DFT results

[r2SCAN] the coherent interface of Cu(111) with Ru(0001), matched at 1:1 surface cells, rotated by 0°, Ru strained by -6.5% and -6.5% (remark: an idealized interface; the partner is strained, as a thick film wouldn't be; a lower structure may exist; the partner has distorted): minimum Cu-Ru separation across the interface = 2.54 Å